Within DFT-r2SCAN, AlCuGeSe4 (001) (I-4, tetragonal) (top layer a half-occupied layer of Al, then 2 Se) is found to have a mean surface energy of 0.66 J/m², a filled surface states above valence top of 0.63 eV and a mean tensile surface stress averaged over directions of -0.3 N/m. Within DFT-r2SCAN, U2PdS4 (111) (Fdd2, orthorhombic) (top layer a half-occupied layer of U, then S, from the bulk band edges) is found to have an ionization potential of 4.2 eV. A manganese interstitial (Mn_i) in 4H-silicon carbide (P6_3mc, hexagonal) was studied in r²SCAN with HSE06 band edges (remark: further charges may be stable), where its zero phonon line (electron capture at charge +2) equals 2.15 eV, its relaxation energy (electron capture at charge +2) equals 0.29 eV, its mean phonon energy (electron capture at charge +2) equals 93 meV, its lower bound on the Huang Rhys factor (electron capture at charge +2) equals 3.1, its classical barrier to nonradiative capture (electron capture at charge +2) equals 2.95 eV and its emission peak if radiative (electron capture at charge +2) equals 1.86 eV. The (0001) surface of PtP2O6F2 (P-3) (ending in F over P, from the bulk band edges) was studied in DFT-HSE06, where its ionization potential equals 9.0 eV. Within DFT-r2SCAN, Ni4Co5 (110) (I4/mmm, tetragonal) (top layer CoNi2, then 3 Co) is found to have a surface energy of 2.5 J/m². A statistically disordered mixed crystal of Cu3Sb0.75As0.25S4 (I-42m, tetragonal) was studied in DFT-r2SCAN (remark: The semilocal gap was 0.08 eV narrower at other k-points than at the end members' valleys, so the gap is too wide by about that), where its mean nearest neighbour distances (Sb–S) equals 2.43 Å and its mean nearest neighbour distances (As–S) equals 2.29 Å. Within DFT-r2SCAN, the (100) surface of Ba3Zn6Si4TeO20 (C2/m) (ending in 2 O over O, from the bulk band edges) is found to have an electron affinity of 3.9 eV. Within DFT-r2SCAN, α-pentatantalum trisilicide (110) (I4/mcm, tetragonal) (top layer a half-occupied layer of Si, then 2 Ta) is found to have a surface energy of 2.7 J/m². Al4Zn2Ca3 (100) (C2/m, monoclinic) (top layer Ca, then Al and, on the other side, top layer Zn, then Al) was studied in DFT-r2SCAN, where its mean surface energy equals 0.89 J/m² and its mean tensile surface stress averaged over directions equals 0.3 N/m. FeCuY2O6 (11-3) (P2_1/c, monoclinic) (top layer O, then 3 O, from the bulk band edges) was studied in DFT-HSE06, where its ionization potential equals 6.7 eV. A vacancy on the tellurium sublattice (V_Te) in ordered Cd0.5Zn0.5Te (P-4m2, tetragonal) (in the growth that favours it most) was studied in r²SCAN+rVV10 with HSE06 band edges, where its formation energy with Fermi level at valence band top (charge +2) equals 0.51 eV, its formation energy with Fermi level at valence band top (charge +1) equals 1.46 eV, its formation energy with Fermi level at valence band top (charge 0) equals 1.62 eV, its formation energy with Fermi level at valence band top (charge -1) equals 3.44 eV, its formation energy with Fermi level at valence band top (charge -2) equals 4.79 eV and its formation energy with Fermi level at valence band top (charge -3) equals 7.37 eV. Within DFT-r2SCAN, the zirconium–zirconium complex (Zr_Sc–Zr_Sc) in cubic scandium oxide is found to have a lowest energy found relative to the nearest pair (charge +2, 4.92 Å apart) of -0.10 eV and a lowest energy found relative to the nearest pair (charge +2, 4.97 Å apart) of -0.11 eV. Within DFT-r2SCAN, alpha-strontium pyrovanadate (001) (P-1, triclinic) (top layer O, then SrO3, from the bulk band edges) is found to have an electron affinity of 2.9 eV. Ho on Zn's site in Zn2SnO4 (P4122) (site 4c at 0.25 0.25 0.38) was studied in DFT-HSE06 (remark: 4f levels left out), where its transition level above valence band (+1/0) equals 3.29 eV and its transition level below conduction band (+1/0) equals 0.03 eV. Al on Mg's site in CaMg2As2 (P-3m1) (in the growth that favours it most) was studied in r²SCAN with HSE06 band edges, where its formation energy with Fermi level in mid gap equals 0.11 eV. Within DFT-r2SCAN, Zr2CoS4 (40-1) (Cm, monoclinic) (top layer CoS2, then Co, from the bulk band edges) is found to have an ionization potential of 4.2 eV.